the aqueous cleavage of the Si-O bond of Si(OH)F2-OSiH3 (a cluster model of SiO2) by H3PO4 (no further explicit waters, etchant at 1 mol/L, associative path) was studied in ωB97M-V/SMD//B3LYP-D4 (remark: this method missed its lab check), where its Gibbs free energy of association of the separated reactants into the reactant complex at 25 °C equals 14.6 kJ mol⁻¹, its Gibbs free energy change at 25 °C from the separated reactants to transition state 1 (Si-O bond-forming step) equals 28.2 kJ mol⁻¹, its Gibbs free energy of the first intermediate (adduct) relative to the separated reactants at 25 °C equals 23.9 kJ mol⁻¹, its relative Gibbs energy of TS2 (hydrogen transfer, 25 °C, separated reactants as zero) equals 54.4 kJ mol⁻¹, its Gibbs free energy change from the separated reactants to the second intermediate, an adduct, at 25 °C equals 50.1 kJ mol⁻¹ and its ΔG‡ for Si-O bond cleavage via TS3 measured from the separated reactants at 25 °C equals 53.5 kJ mol⁻¹. Within HSE06 on r²SCAN geometries, O_As at the perfect screw dislocation in gallium(III) arsenide (space group F-43m) (Burgers vector 1/2⟨110⟩, line along ⟨110⟩, core structure: glide set, reconstructed with a double period, one defect per 16.0 Å of line) (remark: not checked against measurements) is found to have a stable q (core site, EF − EV = Eg/2) of -1 e, a most stable charge state in the bulk with the Fermi level at mid-gap of 1 e, a +1/-1 charge-state transition energy at the dislocation core, referenced to the bulk valence band edge of 0.51 eV and a Fermi level above the bulk VBM at which the defect in the bulk changes between charge states +1 and -1 of 0.97 eV. Within PBEsol, a random distribution of interstitial oxygen in vanadium disilicide (space group P6_222) (c = 3.2/100 per lattice site, FM starting guess) (remark: the interstitials may not be on their most stable site) is found to have a typical dNN(O–O) of 4.95 Å, a typical interatomic distance from oxygen to the closest vanadium atom of 1.95 Å, a typical interatomic distance from oxygen to the closest silicon atom of 1.78 Å, a typical dNN(V–V) of 3.07 Å, a typical interatomic distance from vanadium to the closest silicon atom of 2.48 Å and a typical dNN(Si–Si) of 2.47 Å. Within HSE06, Si on Hf's site near the interface of monoclinic HfO2(001) on amorphous SiO2 (site 5.8 Å inside monoclinic HfO2, counted from interface 1, coordinated to 7 O) (remark: one site in one model; includes a wider rearrangement of the stack; involves a charge at which the stack's own anions bond to each other; this method missed its lab check) is found to have an ε(+2/0) − E_VBM (monoclinic HfO2) of 1.14 eV, a (+2/0) trap depth below the conduction band of monoclinic HfO2 (EC − ET) of 4.55 eV, an ε(+2/0) − E_VBM, a-SiO2 of 1.70 eV and a conduction band minimum of amorphous SiO2 minus the (+2/0) charge transition level of 5.77 eV. the aqueous-phase reaction of HF plus H3PO4 with the low-k SiCOH model cluster Si(CH3)2(OH)–OSiH3 that breaks the Si–O bond (microsolvated by 3 additional H2O, c(preassociated etchant) = 1 mol/L, associative path) was studied in LC-ωPBE-D3(BJ)/SMD//B3LYP-D4 (remark: this method missed its lab check; the change with temperature is unreliable), where its log10 of the per-bond transition state theory rate in s⁻¹ at 80 °C with 1 M preformed etchant complex equals 0.2 and its log10 of the per-bond transition state theory rate in s⁻¹ at 160 °C with 1 M preformed etchant complex equals 0.6. A C atom (in C12H14Y; bonded to 3 H and C; one of 2 alike) of the adsorbed product of the step O-H* + Y(MeCp)3 → O-Y(MeCp)2* + MeCpH on hydroxylated α-cristobalite SiO2(101) (single silanols, 4.9 OH/nm²) (areal coverage of 0.61 per square nanometer) was studied in HSE06 ΔSCF on r²SCAN+rVV10 geometries (remark: not checked against measurements; the product may have lower forms), where its core-level C 1s binding-energy shift (relative to C bonded to 3 H and C in gaseous Y(MeCp)3) equals -0.53 eV. Within harmonic transition-state theory on RPBE//rev-vdW-DF2, SiH2Cl2* → SiHCl2* + H* on NiSi2(111), Si-terminated, 5.2 CH2CHCH2 nm⁻² precoverage (surface cell area 1.15 nm²) (remark: the surface itself rearranges; the layer has a lower arrangement that the search missed; the barrier may be too high, as the path starts above the reactants' lowest state; the layer rearranges into a higher form than its reference, and a lower one may exist; the search may have missed a lower arrangement of the layer; the reactant is unbound in this method, so this means little) is found to have a log10(kf/s⁻¹) at 200 °C of -17.7, a log10(kf/s⁻¹) at 300 °C of -12.6 and a log10(kf/s⁻¹) at 400 °C of -9.0. Ir migration by the vacancy mechanism in TiSi (space group Pnma) (on Si's site, paired with a vacancy of Si, axes b < c < a) was studied in optB86b-vdW on r²SCAN geometries (remark: not checked against measurements), where its solute–vacancy binding enthalpy at 0 K (positive when the pair is bound) equals 0.42 eV. Within rev-vdW-DF2, an ordered monolayer of the amine C18H39N (R-NH2 → RNH2*, R = octadecyl) on bare WC(0001), ending in W (grafting density 3.9 molecules/nm², 2 per simulation cell) (remark: not checked against measurements) is found to have a grafting energy per molecule from the vapour onto the ungrafted surface (favourable when negative) of -2.62 eV, a reaction energy per unit area relative to the uncoated surface and gas-phase molecules (negative = favorable) of -10.2 eV/nm² and a bare-substrate work function of 5.18 eV. Within CCSD(T)//ωB97X-D3(BJ), the gas-phase dissociative ionization e⁻ + LaCl2(NHtBu) → LaCl2 + NHtBu⁺ (rearranged) + 2 e⁻ (remark: not checked against measurements) is found to have a thermochemical threshold Eth(0 K) of 9.12 eV. Within PBEsol, wurtzite ZnO alloyed with Co at 4.17% of the cation sites (zero stress, single Zn46Co2O48 SQS, lowest-energy unconstrained switching path found, 48 f.u. reversed) (remark: not checked against measurements; a structure has almost no gap, so the k-mesh may be too coarse) is found to have a ferroelectric switching energy barrier of 58.3 meV per formula unit. Within RPBE + harmonic transition-state theory on rescaled rev-vdW-DF2 geometries and vibrations, outward diffusion of B at the Mo/Si-terminated tetragonal MoSi2(110) surface (1.9 B atoms/nm², from its most stable site 2.15 to 4.3 Å deep to that up to 2.15 Å deep) (remark: not checked against measurements; a lower minimum on the inner side makes the barrier from there higher; the saddle leads to a state with a displaced host atom) is found to have a decimal logarithm of the rate constant k in reciprocal seconds at 200 °C of 1.4, a decimal logarithm of the rate constant k in reciprocal seconds at 300 °C of 3.5 and a decimal logarithm of the rate constant k in reciprocal seconds at 400 °C of 4.9. a dangling bond on an N atom bonded to three Ga, near the Al2O3–GaN(0001) interface (1.0 Å into the GaN from interface 2, the N face, (000-1), of GaN against Al2O3, total charge 0, reaction: N-H + H′2 → N-H′ + HH′) was studied in r2SCAN (remark: one path at one site in one model; only H's modes are counted; not checked against measurements), where its ZPE(TS) − ZPE(initial state), H isotope equals -0.135 eV, its ZPE(TS) − ZPE(initial state), D isotope equals -0.096 eV, its ZPVE correction to the reverse reaction barrier with H equals -0.136 eV, its zero-point energy correction to the reverse barrier for deuterium equals -0.096 eV, its ZPE correction to ΔE_rxn with ordinary hydrogen (protium) equals 0.000 eV and its ΔE_ZPE (reaction, D) equals 0.000 eV. Rhenium replacing dysprosium in bixbyite dysprosia (at the 8a Wyckoff position with 6 O nearest neighbours, average distance 2.28 Å) was studied in r²SCAN with HSE06 band edges (remark: spin-orbit coupling matters here, and is left out; less sure for a partly filled d or f shell; the host's gap may be too narrow), where its acceptor level (0/-) above Ev equals 5.29 eV and its acceptor level (0/-) below Ec equals 0.16 eV. Within HSE06 on r²SCAN geometries, an O atom (bonded to 2 Ga and 1 Zn; 3.25 Å from the defect) at interstitial H (charge +1; as a hydroxyl; nearest metals Ga at 2.5 Å, Ga at 2.6 Å, Ga at 2.6 Å, Ga at 2.7 Å and Ga at 3.3 Å) in non-crystalline Ga-Zn oxide of metal composition Ga:Zn = 5:1 (remark: such values missed their lab check; a learned potential made the glass; includes a lasting rearrangement of the glass) is found to have a ¹⁷O C_Q of 6.27 MHz. Within ωB97M-V//r²SCAN+rVV10, Si0.5Ge0.5(100) with OH on each dimer's Si and H on its Ge, on alternate sides of the row, with adsorbed C2H4 (molecular adsorption, coverage 0.82 nm⁻²) (remark: not checked against measurements; one random arrangement of the alloy; at best metastable, as a reacted form is lower in r2SCAN+rVV10) is found to have a ΔE_ads (negative means binding) of -0.32 eV.